DFT results

Formula; System; Theory; Shortest bond from adsorbate In to surface O [angstrom]; Shortest donor-H-to-acceptor distance in O-H···I hydrogen bonds from the surface [angstrom]; Largest change in I-In bond length on adsorption [angstrom]
InI3 adsorbed on α-cristobalite SiO2(101) with 4.9 single silanols per nm²; coverage 0.61 per nm², intact; r2SCAN+rVV10; 2.26; 2.70; 0.050